First-principles data

Compound  Space group  Method  Remark  Result
Fd-3m TiW(100) [bcc (100)]/Pnma SrCO3(101)  -  r²SCAN+rVV10 with HSE06 band edges  this method failed a lab check: a barrier's change between two metals on one substrate  electron barrier 1.25 eV; hole barrier 5.15 eV
Pnma SrTa2O6(100) grown on R3c BiAlO3(11-20)  -  r²SCAN+rVV10 with HSE06 band edges  -  valence offset (film less substrate) -0.714 eV; conduction offset (film less substrate) 0.409 eV
P-3m1 Ge2Sb2Te5(0001) on C2/m In2Si2O7(010)  -  r²SCAN+rVV10  -  work of separation 0.579 J/m²; shortest distance across 2.88 Å; interface dipole -0.852 eV
P63/mmc Mg(10-10)/Pbca HfO2(010)  -  r²SCAN+rVV10 with HSE06 band edges  this method failed a lab check: a barrier's change between two metals on one substrate  electron barrier 0.657 eV; hole barrier 5.35 eV
Pnma IrSi(010) on P21/c As2S3(010)  -  r²SCAN+rVV10  -  shortest distance across 2.16 Å; interface dipole -0.162 eV
Fe3Tc in contact with amorphous Al2O3  -  r²SCAN with HSE06 band edges  a learned potential made the glass; doubtful  hole barrier 4.04 eV
Fm-3m HgF2(111)/P21/c GeS2(001) junction  -  r²SCAN+rVV10  -  work of separation 0.450 J/m²; shortest distance across 1.95 Å; interface dipole 0.481 eV
Pt3Nb on amorphous Al2O3  -  r²SCAN  a learned potential made the glass; this method failed a lab check: effective work function on HfO₂  effective work function 4.90 eV
interface of AlGaN (Al content 68.75%) with InAlN (In content 12.5%), strained to AlN (0001)  -  HSE06 + spin-orbit coupling  this method failed a lab check: barrier for holes  hole barrier from the first layer into the second -0.0453 eV
P63/mmc Os(0001) on F-43m VFeSb(110)  -  r²SCAN+rVV10  -  shortest distance across 2.49 Å; interface dipole 1.44 eV
Fddd TiSi2(001)/Fm-3m Ir(111) junction  -  r²SCAN+rVV10  -  work of separation 5.52 J/m²; shortest distance across 2.44 Å; contact potential -1.88 eV
Sn in Al at 900 K  -  r²SCAN  -  free energy of segregation to grain boundaries -0.706 eV; segregation energy at the deepest site -0.892 eV; volume added per dissolved atom 11.1 Å³
Pnma BeAl2O4(010)/Fd-3m Ge(100) junction  -  r²SCAN+rVV10  -  work of separation 0.773 J/m²; shortest distance across 1.90 Å; interface dipole -0.428 eV
P6/mmm YSi2(10-10)/Fm-3m Au(110) junction, lattice match 4  -  r²SCAN+rVV10  -  work of separation 2.65 J/m²; shortest distance across 2.43 Å; contact potential -0.503 eV
Ti on Si(001)  -  r²SCAN  -  interface energy -1.35 J/m²
P63/mmc WSe2(0001) grown on Fdd2 Ag2O3(010)  -  r²SCAN+rVV10 with HSE06 band edges  -  valence offset (film less substrate) 1.15 eV; conduction offset (film less substrate) 0.869 eV
Pm-3m Cu3Au(100)/Fm-3m ZrN(100) junction  -  r²SCAN+rVV10  -  work of separation 2.44 J/m²; shortest distance across 2.08 Å; contact potential 2.49 eV
P-3m1 Pd3P2S8(0001) grown on P63/mmc MoTe2(0001)  -  r²SCAN+rVV10 with HSE06 band edges  -  valence offset (film less substrate) -1.77 eV; conduction offset (film less substrate) -0.453 eV
Pm-3m NdCd(110)/R-3 MnTiO3(01-12) junction  -  r²SCAN+rVV10  -  shortest distance across 2.33 Å; interface dipole 0.0894 eV
Pb(111) on top of orthorhombic perovskite-type LaScO3(001)  -  r²SCAN+rVV10  -  spacing 2.56 Å
Fm-3m Pt(100)/Pmc21 InGaN2(110) [wurtzite (10-10)] junction, lattice match 4  -  r²SCAN+rVV10  this method failed a lab check: work of separation  work of separation 2.88 J/m²
Fm-3m ThO2(111)/P4/nmm PrSF(001) junction  -  r²SCAN+rVV10  -  work of separation 0.437 J/m²; shortest distance across 2.46 Å; interface dipole -0.664 eV
SrAuGa  Imm2  r²SCAN  -  shear modulus 23 GPa; Young's modulus 61 GPa
P6/mmm LaCu2(10-11) on Pmc21 AlInN2(010) [wurtzite (10-10)]  -  r²SCAN+rVV10 with HSE06 band edges  this method failed a lab check: a barrier's change between two metals on one substrate  electron barrier 0.621 eV; hole barrier 1.89 eV